First-principles data

At the rVV10 level, a 2D sheet of MoSn4S10 (C2/m) (2-layer-thick film) (remark: doubtful: the cells may differ in a second way, such as a distortion that only some of them made, so their differences needn't come from the stated change) shows a WF of 5.90 eV.
At the HSE12s level, a (100)-oriented surface of KAu3Sn3 (Pmmn) (film 11.6 angstroms in thickness) shows a WF of 3.90 eV.
According to r²SCAN+SOC, a (010)-oriented surface of NbW3Mo (Fmm2) (film 6.7 angstroms in thickness) has a WF of 4.81 eV.
According to r²SCAN-L, a (11-20)-oriented surface of IrAg2CuAl4 (P3m1) (film 10.5 angstroms in thickness) (remark: doubtful: the cells may differ in a second way, such as a distortion that only some of them made, so their differences needn't come from the stated change) has a WF of 4.51 eV.
According to GGA-PBEsol, a (001) film of Pd2Te (about 12 Å thick, with Ag for the outermost Pd) has a WF of 4.04 eV.
At the GGA-PBEsol level, a (110)-oriented surface of LaN2 (Fm-3m) (film 4.1 angstroms in thickness) (remark: doubtful: the cells may differ in a second way, such as a distortion that only some of them made, so their differences needn't come from the stated change) shows a WF of 3.11 eV.
At the HISS level, a thin film exposing the (10-10) face of Y3NiIn5 (about 13 Å thick, orientation given in the ordered crystal's axes, with thallium in place of the outermost indium) (remark: doubtful) shows a WF of 3.73 eV.
At the vdW-DF3-opt1 level, a (100)-oriented surface of Zr2CoNi (P2_1/m) (film 9.8 angstroms in thickness) shows a WF of 3.84 eV.
At the GGA-PBEsol level, a (10-10)-oriented surface of CoPt (P-3m1) (film 4.6 angstroms in thickness) (remark: doubtful: the cells may differ in a second way, such as a distortion that only some of them made, so their differences needn't come from the stated change) shows a WF of 5.46 eV.
At the HSE level, a (100)-oriented surface of Hf3Al2 (P4_2/mnm) (film 11.2 angstroms in thickness) shows a WF of 3.84 eV.
According to BEEF-vdW, the (11-20) surface of YScSe2 (R3m) (9.6 Å film) has a WF of 3.46 eV.
According to LDA, a (101)-oriented surface of NbSn2 (I4/mcm) (film 10.8 angstroms in thickness) has a WF of 4.38 eV.